Simulation summary

Li2ZnBr2I2 (P1, no. 1), +2% uniaxial strain along [010], other dimensions held by SG4 -> hole conductivity effective mass (directional harmonic mean) 1.142 m0, elastic strain energy 0.526 meV per atom, uniaxial stress σ (positive in tension) 0.328 GPa